Zr2NbMoHg (I4mm, No. 107) by r²SCAN+rVV10 → magnetic moment per atom 0.00 μ_B/atom
BaTl2Bi2S2 (R-3m, No. 166) by r²SCAN+rVV10 → magnetic moment per atom 0.00 μ_B/atom